Simulation summary

- Cu1 Ga4 Ir1 (I422): MS-PBEl DOS near E_F (about ±0.2 eV) 0.420 states/eV per atom